Simulation summary

formula	case	theory	remark	soft-mode frequency along a [cm-1]	soft-mode frequency along b [cm-1]	soft-mode frequency along c [cm-1]	soft-mode share of the ionic permittivity along a	soft-mode share of the ionic permittivity along b	soft-mode share of the ionic permittivity along c
perovskite BaZrO3 with 1 La for Ba and 1 N for O in 8 formula units	lowest arrangement found, stress-free, space group C2, pseudocubic axes a ≤ b ≤ c	r2SCAN+rVV10	this method missed its lab check; functionals disagree on whether it's polar	30	30	51	0.25	0.25	0.17
SrTiO$_{3}$ perovskite with 2 Er on Ti sites and 1 oxygen vacancy per 8 f.u.	zero-stress geometry in P1, lowest-energy atomic arrangement found, axes chosen so that a$_{pc}$ ≤ b$_{pc}$ ≤ c$_{pc}$	r2SCAN+rVV10	this method missed its lab check; the cell is polar, so this may be a frozen ferroelectric's response; omits the quantum motion that keeps real SrTiO3 non-polar	158	217	171	0.11	0.17	0.15